Calculated properties

DFT (PBEsol) gives Sn3C2Ge (Imm2) an E_form of 0.66 eV per atom.